| Crystal | Symmetry | measured | Functional | Remark | Result |
|---|---|---|---|---|---|
| orthorhombic SnWO4 (010) contacted by hexagonal BaAg5 (11-21) | - | - | r2SCAN+rVV10 with HSE06 band edges | this method failed a lab check: a barrier's change between two metals on one substrate | n-type Schottky barrier 0.161 eV; p-type Schottky barrier 1.62 eV |
| GdSi2/Si (110) stack | - | GdSi2 on Si: Schottky barrier for electrons 0.37 eV (n-type Si), Schottky barrier for holes 0.67 eV (single crystal, film, (100) face, epitaxial orthorhombic GdSi2) | r2SCAN with HSE06 band edges | 4f levels left out | n-type Schottky barrier 0.764 eV; p-type Schottky barrier 0.355 eV |
| P42/mnm MoO2(100) on C2/m Ga2O3(100) | - | - | r2SCAN+rVV10 with HSE06 band edges | this method failed a lab check: a barrier's change between two metals on one substrate | n-type Schottky barrier 2.57 eV; p-type Schottky barrier 1.60 eV |
| Be2Si2AsP3 | C2 | - | r2SCAN meta-GGA | - | calculated energy gap 1.3 eV |
| R3m GeTe(11-20) on P42/nmc HfO2(001) | - | - | r2SCAN+rVV10 | - | work of separation W_sep 0.334 J/m2; shortest interatomic distance across the interface 2.42 Å; dipole-induced potential shift at the interface -0.0599 eV |
| InAs0.8125Sb0.1875/Cd0.75Mg0.25S0.5Se0.5 interface on a (110) InAs substrate | - | - | HSE06 with spin–orbit coupling | this method failed a lab check: barrier for electrons | electron barrier from the first layer into the second layer 0.399 eV |
| cubic TiC (100) covered by CsCl-type TiRe (100) | - | - | r2SCAN+rVV10 | - | work of separation W_sep 6.10 J/m2; shortest interatomic distance across the interface 1.99 Å; ΔΦ (film relative to the substrate) -0.175 eV |
| Hg0.5Zn0.5Te/MgTe interface on a (110) MgTe substrate | - | - | HSE06 with spin–orbit coupling | - | electron barrier from the first layer into the second layer 1.49 eV; hole barrier from the first layer into the second layer 0.995 eV; calculated band gap of the first layer 0.523 eV; calculated band gap of the second layer 3.01 eV |
| Pbcn CaNb2O6(100) on F-43m ZnSe(110) | - | - | r2SCAN+rVV10 with HSE06 band edges | - | hole barrier from the film into the substrate -1.89 eV; electron barrier from the substrate into the film 1.05 eV |
| In0.125Al0.5625Ga0.3125N/Al0.5625Ga0.4375N interface on a (0001) In0.125Ga0.875N substrate | - | - | HSE06 with spin–orbit coupling | this method failed a lab check: barrier for holes | hole barrier from the first layer into the second layer -0.0409 eV |
| Hf3SiO8 | P-43m | - | r2SCAN meta-GGA | - | epitaxial strain on GaN(0001) at the optimal symmetry-conserving lattice match 9.9 %; area of the smallest interface cell matching the GaN(0001) substrate to within 2% 167 Å²; ε_misfit for the best simple lattice match to GaN(0001) without symmetry breaking 9.9 %; strain ε at the optimal simple lattice match with GaN(0001) 9.9 % |
| corundum-type Mg4Nb2O9 (0001) contacted by hexagonal Be (0001) | - | - | r2SCAN+rVV10 with HSE06 band edges | this method failed a lab check: a barrier's change between two metals on one substrate | n-type Schottky barrier 3.97 eV; p-type Schottky barrier 1.27 eV |